Calculated properties

Task: estimate the transition-state theory on rev-vdW-DF2//r²SCAN+rVV10 (no better than guessing on published processes) result for the initial uptake of MoO2Cl2 after the inhibitor (dimethylamino)trimethylsilane (100 Pa; a full layer wherever it stays) on bare Mo(110) versus 4H-SiC(0001), with one H on each top Si atom (precursor at 10 Pa) (remark: this method missed its lab check on sticking probabilities; first steps on ideal surfaces, not a film's selectivity; this approach missed its lab check on selectivity; uptake on Mo(110) may be too high).
Answer: log10 of the uptake rate on Mo(110) over that on H-terminated SiC (250 °C) 13.7